{"formula": "amorphous In-Zn oxide (In:Zn = 1:2)", "case": "Zn atom (bonded to 4 O at 1.94 to 2.13 Å), defect-free, quenched sample 1", "xc": "r²SCAN with semicore states", "remark": "such values missed their lab check; a learned potential made the glass", "quadrupole coupling C_Q of ⁶⁷Zn [MHz]": 23.3}
{"formula": "Al(111)", "xc": "DFT-PBEsol", "work function [eV]": 4.1}